DFT results

Li2VTeO6 [P1] / r2SCAN+U / calculated smallest direct gap 1.63 eV
LiPb2TcO5 [I4mm] / HSE06 / calculated smallest direct gap 2.46 eV
CsLaHgS₃ [Cmcm, no. 63] / HSE06 / calculated smallest direct gap 2.96 eV
alpha-sodium cobalt oxide / r²SCAN / calculated smallest direct gap 1.86 eV
beta-silver gallium oxide / HSE06 / calculated smallest direct gap 1.94 eV [observed: band gap 2.18 eV (β, cristobalite structure)]
K₂NaAlH₆ [Fm3̄m, no. 225] / HSE06 / calculated smallest direct gap 3.96 eV
Ag₃Co₂F₇ [Fmm2, no. 42] / r2SCAN+U / calculated smallest direct gap 1.32 eV
Hf2RhIrBi2 [P-4m2] / HSE06 / calculated smallest direct gap 0.53 eV
Rb₂PdPo₂ [Immm, no. 71] / HSE06 / calculated smallest direct gap 1.61 eV / volumetric mass density 6.03 g/cm³ / signed distance to the hull of all other phases (positive above) -5 meV atom⁻¹
iron(II) titanate (FeTiO₃) [P1, no. 1] / r2SCAN+U / calculated smallest direct gap 1.14 eV
Lu₄BiO₄Br [Imma, no. 74] / HSE06 / calculated smallest direct gap 1.68 eV
RbMn2AlO6 [R-3] / HSE06 / calculated smallest direct gap 4.25 eV
NaIrS₂ [P3̄m1, no. 164] / HSE06 / calculated smallest direct gap 2.38 eV
ScCdSbTe [P3m1, no. 156] / HSE06 / calculated smallest direct gap 1.31 eV / volumetric mass density 5.63 g/cm³
Na₅AuSb₂ [P6₃/mmc, no. 194] / HSE06 / calculated smallest direct gap 0.99 eV
Na₂MnF₅ [P4/mmm, no. 123] / r2SCAN+U / calculated smallest direct gap 2.14 eV
K₃Ba₃VAs₄ [P6₃mc, no. 186] / r²SCAN / calculated smallest direct gap 0.32 eV
CoAlO(AsO₄) [C2/c, no. 15] / HSE06 / calculated smallest direct gap 4.07 eV / volumetric mass density 4.57 g/cm³
CsLaZnTe₃ [Cmcm, no. 63] / HSE06 / calculated smallest direct gap 2.32 eV [observed: band gap 2.12 eV (orthorhombic, approximate)]
BaNi₄O₈ [R3̄m, no. 166] / r2SCAN+U / calculated smallest direct gap 0.54 eV
La₂CeO₅ [Pbam, no. 55] / HSE06 / calculated smallest direct gap 3.80 eV
Ra₂TiPoO₆ [Imm2, no. 44] / r2SCANh / calculated smallest direct gap 3.89 eV / volumetric mass density 8.59 g/cm³ / signed distance to the hull of all other phases (positive above) -3 meV atom⁻¹
SrB₂P₂O₉ [C2, no. 5] / HSE06 / calculated smallest direct gap 7.46 eV
CuAl₂PN₄ [I4̄, no. 82] / r2SCANh / calculated smallest direct gap 3.88 eV / volumetric mass density 4.30 g/cm³ / signed distance to the hull of all other phases (positive above) 14 meV atom⁻¹